First-principles data

crystal, symmetry, case, method, remark, result
W2GeC, P63/mmc, on the lattice of Nb2GeC, hybrid DFT (HSE06), without LO-TO splitting, highest zone-center phonon frequency 584 cm⁻¹
TiNbF6 (titanium niobium fluoride), "Fm-3m, no. 225", -, WC, -, largest spin moment on one atom 0.924 μB